| Crystal | Space group | Case | Functional | Result |
|---|---|---|---|---|
| Ti2WSi6 | C222 | - | r²SCAN | ΔH$_f$ -0.47 eV atom⁻¹ |
| Cr$_3$Si$_{11}$O$_{16}$Se$_9$ | R-3m | - | r²SCAN+rVV10 | density ρ 3.46 g/cm3; energy relative to competing phases 35 meV/atom; cohesive energy per atom 5.54 eV atom⁻¹ |
| LiNiCr$_4$S$_8$ | F-43m | transition: Curie | r²SCAN linear response, Monte Carlo | T$_C$ (linear response) 462 K |
| CeNi2Ga7 | Cmcm | - | r²SCAN | ΔH$_f$ -0.44 eV atom⁻¹ |
| LiCd(OH)$_3$ | R3c | - | r²SCAN+D4 | density ρ 4.13 g/cm3; energy relative to competing phases 39 meV/atom |
| MgMnSe$_2$ | I-42d | - | r²SCAN+rVV10 | largest atom-resolved magnetic moment 4.25 Bohr magnetons; volume magnetization μ$_{0M}$ 0.00 T; lowest energy among non-FM spin configurations, referenced to FM -78 meV per magnetic atom |
| NaIrGe3 | I4mm | - | r²SCAN | Ge p-projected N(E$_F$) 0.252 per eV per atom of any kind |
| Li$_3$Pd$_4$Sn$_{11}$ | Amm2 | - | r²SCAN | V/N 20.9 Å3/atom |